Computed values

Calculations on Rh(acac)3 → Rh(acac)2 + acac (reactant and products adsorbed on Rh(211)) (acac: acetylacetonate) with harmonic transition-state theory on r2SCAN+rVV10//rev-vdW-DF2 (remark: the same calculation in rev-vdW-DF2 missed its lab check on barriers; DFT didn't follow the whole path; the slab's lower magnetic state isn't used) yield a log10 of the forward rate constant in s⁻¹ (200 °C) of 3.7, a log10 of the forward rate constant in s⁻¹ (300 °C) of 5.1, a log10 of the forward rate constant in s⁻¹ (400 °C) of 6.2, a log10 of the backward rate constant in s⁻¹ (300 °C, per site at unit coverages) of -20.0 and a log10 of the reaction probability per collision from the gas (300 °C) of 0.0.
Calculations on the gas-phase reaction AsH3 → AsH2 + H with PBE0-D3(BJ) yield a bond dissociation enthalpy at 298 K of 300.9 kJ/mol and a reaction entropy at 298 K and 1 bar of 117 J/(mol K).
With CCSD(T)//ωB97X-D3(BJ), we obtain for the gas-phase DI channel e⁻ + SiOCl → 2e⁻ + SiCl⁺ + O (remark: not checked against measurements) a thermochemical threshold energy at 0 K of 12.86 eV.
With r2SCAN, we obtain for the 11 O atoms (those within 4 Å of the defect) at an O vacancy (charge 0; the missing O was bonded to 1 In and 3 Zn; nearest metals In at 1.5 Å, Zn at 2.0 Å, Zn at 2.1 Å, Zn at 2.2 Å and Ga at 3.9 Å) in amorphous InGaZnO4 (remark: not checked against measurements; a learned potential made the glass) a mean initial-state O 1s binding-energy shift (relative to the same atoms without the defect) of 0.18 eV.
With PBEsol, we obtain for anatase TiO2 co-doped with 1 Y on Ti and 1 Cl on O sites per 8 formula units (minimum-energy configuration among those examined, no residual stress, sp. gr. P1, anatase parent-cell axes (a ≤ b), monodomain at constant strain and 0 K) (remark: the same calculation in r2SCAN+rVV10 missed its lab check; a very soft mode makes the permittivity uncertain along one axis; functionals disagree over twofold along one direction; functionals give different space groups; the cell is polar, so this may be a frozen ferroelectric's response) a lowest principal static permittivity of 25.0, a middle principal static permittivity of 45.2 and a highest principal static permittivity of 114.
With HSE06 on r2SCAN geometries, we obtain for an In atom (neighbours O at 2.09, 2.12, 2.13, 2.21, 2.23 and 2.46 Å; nearest metal Zn at 2.88 Å; 5.36 Å from the defect) at an O vacancy holding one H (charge 0; as H on metal; the missing O was bonded to 2 In and 1 Ga; nearest metals Ga at 1.6 Å, In at 1.8 Å, In at 3.2 Å, Ga at 3.2 Å and Zn at 3.5 Å) in amorphous InGaZnO_x (In/Ga/Zn molar ratio 2/1/2) (remark: not checked against measurements; a learned potential made the glass; this method's Ga and In couplings were 30 to 70% too small in two measured radicals; the isotropic part lacks core polarization; this form is never the stable one in HSE06) an isotropic ¹¹⁵In hyperfine coupling of 57.4 MHz, a principal ¹¹⁵In hyperfine value (smallest in size) of 55.9 MHz, a principal ¹¹⁵In hyperfine value (middle in size) of 56.0 MHz and a principal ¹¹⁵In hyperfine value (largest in size) of 60.3 MHz.
Calculations on the decomposition of adsorbed SiH2N(C(CH3)(NCH3))(CH3) to adsorbed SiHN(C(CH3)(NCH3))(CH3) and adsorbed H over Ru(0001) with r2SCAN+rVV10//rev-vdW-DF2 (remark: the same calculation in rev-vdW-DF2 missed its lab check) yield an activation barrier from the adsorbed reactant of 0.04 eV.
With r2SCAN, we obtain for an Mg atom dissolved interstitially in amorphous Al2SiO5 (+2 charge state, average over supercells) (remark: a learned potential made the glass) a Bader charge of Mg (at the start of migration) of 1.79 e, a net spin moment (at the start of migration) of 0 μB, a distance from Mg to its nearest atom (at the start of migration) of 2.07 Å and a strain energy of the glass (at the start of migration) of 2.13 eV.
Calculations on the gas-phase reaction Ni(CH2CHCH2)2 → Ni + CH2CHCH2CH2CHCH2 with CCSD(T)//PBE0-D3(BJ) (remark: the same calculation in ωB97M-V missed its lab check on main-group barriers; the saddle lies below the separated products; a large T1 diagnostic; the products need a change of spin) yield an activation enthalpy at 298 K (one step) of 136.8 kJ/mol.
With r2SCAN, we obtain for an O atom (neighbours Ga at 1.84 Å (which has 3 O), Ga at 1.88 Å (4 O), In at 2.48 Å (6 O); 3.01 Å from the defect) at an O vacancy (charge +1; the missing O was bonded to 1 In and 2 Ga; nearest metals Ga at 1.8 Å, In at 2.3 Å, Ga at 2.6 Å, Ga at 3.4 Å and Ga at 3.8 Å) in amorphous InGaZnO_x (In/Ga/Zn molar ratio 2/3/1) (remark: not checked against measurements; a learned potential made the glass; this form is never the stable one in HSE06) an isotropic ¹⁷O hyperfine coupling of -46.2 MHz, a principal ¹⁷O hyperfine value (smallest in size) of -32.8 MHz, a principal ¹⁷O hyperfine value (middle in size) of -33.3 MHz and a principal ¹⁷O hyperfine value (largest in size) of -72.4 MHz.
With HISS, we obtain for an O vacancy with added H near the interface of amorphous SiO2 on amorphous InGaZnO4 (model 2) (0.5 Å into the amorphous SiO2 from interface 2) (remark: one site in one model; includes a wider rearrangement of the stack; the passivant doesn't stay bonded at the defect; its depth differs with its charge; not checked against measurements) a passivation reaction energy (negative if exothermic) exchanging atoms with H2 molecules (Fermi level at mid-gap of amorphous InGaZnO4) of -1.88 eV.
With HSE06-D3(BJ)//r2SCAN+rVV10, we obtain for the reaction [C5H7O2]* + Hf(OtBu)4 → OtBu* + [C5H7O2]Hf(OtBu)3* (Hf(OtBu)4 = tetrakis(tert-butoxo)hafnium) at a full inhibitor layer of acetylacetone (enol) (bound by Hacac + OH* → C5H7O2* + H2O; 3.3 per nm²) on amorphous HfO2 with 6.7 OH per nm² (1.19 nm² cell) (remark: not checked against measurements; a higher saddle may lie on the way; an unconfirmed saddle; crowded by its periodic images; one patch of a glass that a learned potential made) an activation barrier (from the adsorbed state) of 3.66 eV.